1. CdZn₃S₃Se in Cm: r²SCAN cell volume per atom 22 Å^3/atom
2. HfCoSn in P6̄2c, neutral Sn on the Co site (Sn_Co) (10-fold site), 36-atom cell, from the pure elements: optB86b-vdW (remark: doubtful: it includes the strain energy of another functional's geometry) formation enthalpy 2.1 eV
3. Ti3AlN2 in P63/mmc, Mn substituting for Ti (6-fold site), 1 in 24: r2SCAN+rVV10 mean density of states in a window of roughly ±0.4 eV centred on EF 0.441 states/eV per atom, spin polarization near EF 1.00 %, net spin magnetisation per cell 2.976 Bohr magnetons, largest atomic spin magnetic moment 3.697 Bohr magnetons
4. NiAl₆ in R3̄, (0001) surface plane, 11.2 Å film: HSE (remark: doubtful) mean density of states in a window of roughly ±0.2 eV centred on EF 0.288 states/eV per atom
5. Na₂AgAsS₄ in I4̄, neutral Na on the Ag site (Na_Ag), 32-atom cell: HSE computed largest energy gap near the Fermi level 2.257 eV, computed energy gap between occupied and unoccupied states 2.257 eV
6. GdFe₅ in P6/mmm, neutral missing Fe atom (v_Fe) (8-fold site), 36-atom cell, Fe-rich: GGA-PBEsol formation enthalpy 2.3 eV
7. Pd6S in P-31c: r²SCAN lattice parameter a 5.085 angstrom, unit cell dimension c 9.578 angstrom
8. Ag₂SnGeTe₄ in Fmm2, neutral missing Sn atom (v_Sn), 32-atom cell: GGA-PBEsol mean density of states in a window of roughly ±0.4 eV centred on EF 0.388 states/eV per atom
9. TiRh₆Al₅ in Cmmm, (010) surface plane, 6.3 Å film: HSE vacuum work function 4.8 eV
10. Ni₂In₃ in P3̄m1, Cr-on-Ni substitution (Cr_Ni), 1 in 12: MACE-MPA-0 (machine-learned potential) substitution energy 1.4 eV
11. Y2PdGe2 in P4/mbm, (100) surface, 13.5 Å film: MS-B86bl (remark: doubtful: it includes the strain energy of another functional's geometry) surface formation energy 1.2 J/m^2
12. CoGa₄Al in I4/mcm, Sn-on-Al substitution (Sn_Al), 1 in 4: LDA (remark: doubtful: it includes the strain energy of another functional's geometry) substitution energy 1.0 eV